| compound | symmetry | system | theory | remark | surface energy [J/m2] |
|---|---|---|---|---|---|
| chalcopyrite silver aluminum selenide (101) | I-42d | - | DFT-r2SCAN | - | 0.41 |
| NaSr4GaAs2Te3 (110) | Cccm | - | r²SCAN+rVV10 | may be polar | 0.58 |
| La4Os (001) | I4_1/amd | - | DFT (LDA) | - | 0.83 |
| MgInAlS4 (001) | P4_122 | - | r²SCAN+rVV10 | - | 0.70 |
| RbCuAu4 (201) | Cmmm | - | DFT-r2SCAN | - | 0.68 |
| TiW2MnFe5Al3 (103) | I-4m2 | no spin | DFT-r2SCAN | may be polar | 3.79 |
| Fe4GaAl3 (010) | Pmmm | - | DFT-r2SCAN | - | 1.81 |
| Li2P2Se6 (111) | C2/m | - | r²SCAN+rVV10 | perhaps lowered by a distortion | 0.21 |